DFT results

According to r²SCAN+rVV10, Zn2LaCa2Si2 (space group R-3m, No. 166) has an average interband contribution to Im(ε) in the 800–2500 nm range of 22.

According to r²SCAN, CrMo2Ta (space group P4mm, No. 99) has an average interband contribution to Im(ε) in the 800–2500 nm range of 44.

According to r²SCAN, Rh2ScB3 (space group Cmcm, No. 63) has an average interband contribution to Im(ε) in the 800–2500 nm range of 25.

According to r²SCAN, In8MgCa2 (space group P4/mmm, No. 123) has an average interband contribution to Im(ε) in the 800–2500 nm range of 59.

At the r²SCAN level, Ti2Mo2C3 (space group C2/m) shows an average interband contribution to Im(ε) in the 800–2500 nm range of 34.

At the r²SCAN level, Al2W (space group Cmcm, No. 63) shows an average interband contribution to Im(ε) in the 800–2500 nm range of 16.

At the r²SCAN level, NiTmGe3 (space group Cmmm, No. 65) shows an average interband contribution to Im(ε) in the 800–2500 nm range of 26.

At the r²SCAN level, AuSc4CSb (space group Cmcm, No. 63) shows an average interband contribution to Im(ε) in the 800–2500 nm range of 23.

According to r²SCAN, Ag2YbSi2 (space group I4/mmm, No. 139) has an average interband contribution to Im(ε) in the 800–2500 nm range of 32.

According to r²SCAN+rVV10, TeSe2 (space group Cmmm) has an average interband contribution to Im(ε) in the 800–2500 nm range of 8.8.

At the r²SCAN level, SnIn2Pt2RhY3 (space group Amm2, No. 38) shows an average interband contribution to Im(ε) in the 800–2500 nm range of 22.

At the r²SCAN level, PtNiMo2 (space group Pmmn, No. 59) shows an average interband contribution to Im(ε) in the 800–2500 nm range of 50.

According to r²SCAN, Ti2GaAl2 (space group P4/m) has an average interband contribution to Im(ε) in the 800–2500 nm range of 37.

According to r²SCAN, Ru3Hf3GeAs2 (space group P-62m, No. 189) has an average interband contribution to Im(ε) in the 800–2500 nm range of 22.

According to r²SCAN, TbNb6Sn6 (space group P6/mmm) has an average interband contribution to Im(ε) in the 800–2500 nm range of 42.

According to r²SCAN, Ni4Hf3P4 (space group Immm, No. 71) has an average interband contribution to Im(ε) in the 800–2500 nm range of 35.

According to r²SCAN, SnIrRhSc (space group I-4m2, No. 119) has an average interband contribution to Im(ε) in the 800–2500 nm range of 13.

According to r²SCAN, CoHfB3 (space group Cmcm, No. 63) has an average interband contribution to Im(ε) in the 800–2500 nm range of 28.

At the r²SCAN level, Rh5Ba2As4 (space group Fmmm, No. 69) shows an average interband contribution to Im(ε) in the 800–2500 nm range of 29.

At the r²SCAN level, Al7ZnCa2 (space group P-4m2, No. 115) shows an average interband contribution to Im(ε) in the 800–2500 nm range of 26.

According to r²SCAN, ScZr3Ir4 (space group Pmmm) has an average interband contribution to Im(ε) in the 800–2500 nm range of 25.

At the r²SCAN level, AuPd3O6 (space group Cmmm, No. 65) shows an average interband contribution to Im(ε) in the 800–2500 nm range of 15.

According to r²SCAN, Ca3CuGa3Ge2 (space group P-62m) has an average interband contribution to Im(ε) in the 800–2500 nm range of 28.

According to r²SCAN, YLaGe (space group I4/mmm, No. 139) has an average interband contribution to Im(ε) in the 800–2500 nm range of 18.

At the r²SCAN level, AlSrF6 (space group Fm-3m, No. 225) shows an average interband contribution to Im(ε) in the 800–2500 nm range of 1.9.

According to r²SCAN, Al5CuNiBa (space group Imm2, No. 44) has an average interband contribution to Im(ε) in the 800–2500 nm range of 26.

At the r²SCAN+rVV10 level, IrRhSr2Ge2 (space group Ibam, No. 72) shows an average interband contribution to Im(ε) in the 800–2500 nm range of 16.

According to r²SCAN, Au4Mg3 (space group I4/mmm, No. 139) has an average interband contribution to Im(ε) in the 800–2500 nm range of 40.

At the r²SCAN level, Pt3PdLa2P4 (space group P-4m2, No. 115) shows an average interband contribution to Im(ε) in the 800–2500 nm range of 26.

At the r²SCAN level, PtRuMg4Ge2 (space group P-6m2, No. 187) shows an average interband contribution to Im(ε) in the 800–2500 nm range of 19.

According to r²SCAN, Au12Ca (space group I4/mmm, No. 139) has an average interband contribution to Im(ε) in the 800–2500 nm range of 37.

According to r²SCAN, AgSr4 (space group Pm-3m, No. 221) has an average interband contribution to Im(ε) in the 800–2500 nm range of 23.